Simulation summary

Within DFT-r2SCAN, an O atom (bonded to 1 In, 1 Ga and 1 Zn; 2.74 Å from the defect) at interstitial H (charge -1; as H on metal; nearest metals In at 1.8 Å, Zn at 2.0 Å, In at 2.2 Å, In at 2.7 Å and Zn at 2.8 Å) in amorphous InGaZnO4 (remark: such values missed their lab check; a learned potential made the glass; usually not the lowest form at this charge) is found to have a ¹⁷O quadrupole coupling constant (C_Q) of 4.89 MHz and an EFG asymmetry parameter η of 0.28.